First-principles data

AuCu₃In₄ in P3m1, trigonal was studied in DFT (PBEsol), where its cell parameter a equals 3.220 Å, its c-axis length equals 16.51 Å, its ρ equals 9.490 g cm⁻³ and its nearest-neighbor distance averaged over all atoms equals 2.662 Å.
Within rev-vdW-DF2, ZnSn₃O₄ in P4mm, tetragonal is found to have a cell volume per atom of 17.7 Å³ per atom.
Within LDA (VWN), ordered InSe₀.₅S₀.₅ in P-6m2, hexagonal is found to have an electron effective mass of 0.07 m_0.
ordered Mg₀.₅Zn₀.₅Se in P-4m2, tetragonal (ε_biax = +1% in the (100) plane, all other strains zero) was studied in LAK, where its hole effective mass (harmonic mean over directions) equals 0.452 m_0, its elastic strain energy equals 2.177 meV atom⁻¹ and its direction-averaged in-plane stress σ_ip (positive for tension) equals 1.337 GPa.